First-principles data

## gaseous MnI2, name: manganese diiodide
binary-encounter-Bethe (BEB) theory on Hartree-Fock orbitals with an ωB97M-V threshold results
remark: not checked against measurements; its ionization threshold is unsure; Hartree-Fock's electronic state may differ from DFT's
k$_{iz}$ (Maxwellian, T$_{e}$ = 2 eV): 7.4e-16 m³/s
k$_{iz}$ (Maxwellian, T$_{e}$ = 3 eV): 5.4e-15 m³/s
k$_{iz}$ (Maxwellian, T$_{e}$ = 5 eV): 3e-14 m³/s
k$_{iz}$ (Maxwellian, T$_{e}$ = 10 eV): 1.3e-13 m³/s

## H-terminated GaN(0001) apart from the reaction site, reaction CH3* + H* → CH4(g) (recombinative desorption) at two neighbouring top atoms (Sc-CH3 and Ga-H), H on three top atoms in four, 1.05 nm² cell
r2SCAN+rVV10 results
remark: this method missed its lab check on barriers
barrier height: 1.35 eV

## diamond cubic Si (space group Fd-3m), interstitial Ru
r2SCAN with HSE06 band edges results
remark: a lower state may be missing; less sure for a partly filled d or f shell
(+/0) donor level above the valence band: 0.28 eV
(+/0) donor level below the conduction band: 0.87 eV
experiment: Si (Fd-3m): defect level above the valence band 0.26 eV (for Ru, donor, probably interstitial, activation energy), defect level above the valence band 0.26 eV (for Ru, donor, interstitial (uncertain))

## a shorted capacitor of polar (Pca21) Hf0.5Zr0.5O2 (111) between Ru(0001) electrodes, 6 cation planes thick, ordered alloy, hcp Ru strained to fit the film, abrupt single-domain model, polarization counted from cubic fluorite, with 1/2 F added for each outermost cation at its top interface, at the bottom electrode
RPBE on r2SCAN+rVV10 geometries results
remark: the same calculation in r2SCAN+rVV10 missed its lab check; includes any change in the interface's bonding
n-type SBH difference between polarization states (away from minus toward the electrode): -0.16 eV

## the aqueous reaction HF + Si(NH2)3(OSiH3) → SiF(NH2)3 + SiH3(OH), undissociated molecules at 1 mol/L in pure water, no explicit solvent
r2SCAN-D4/SMD//B3LYP-D4 results
remark: checked against only a few measurements; the continuum hydrates HF too weakly
ΔG$_{rxn}$ at 25 °C: -40.5 kJ mol⁻¹

## gaseous NbCl4, 10 Pa in 100 Pa of N2
unimolecular rate theory on ωB97M(2)//PBE0-D3(BJ) results
remark: the same calculation in ωB97M-V missed its lab check on main-group rates
upper-limit log10 k$_{tot}$ (k$_{tot}$ in s⁻¹), single-step unimolecular dissociation, all channels, 100 °C: -38.7
upper-limit log10 k$_{tot}$ (k$_{tot}$ in s⁻¹), single-step unimolecular dissociation, all channels, 200 °C: -27.1
upper-limit log10 k$_{tot}$ (k$_{tot}$ in s⁻¹), single-step unimolecular dissociation, all channels, 300 °C: -19.7
upper-limit log10 k$_{tot}$ (k$_{tot}$ in s⁻¹), single-step unimolecular dissociation, all channels, 400 °C: -14.7

## OH adsorbed on clean cubic TaN(100) (distorted), coverage 0.65 per nm², intact
rev-vdW-DF2 results
remark: the same calculation in r2SCAN+rVV10 missed its lab check; the thin slab distorts; the surface is metastable, as it has a lower form
adsorption energy (negative if bound): -4.59 eV

## aqueous conversion of [Co(C2O4)(OH)(H2O)3]⁻ (octahedral, quartet, ligand bound by 2 carboxyl O) to [Co(C2O4)(OH)(H2O)2]⁻ (trigonal bipyramidal, quartet, ligand bound by 2 carboxyl O), balanced by liquid water; ligand, in any protonation state: oxalate
r2SCAN-D4/SMD//B3LYP-D4 with no outer waters results
remark: not checked against measurements
standard free energy change ΔG° at 25 °C: 6.9 kJ mol⁻¹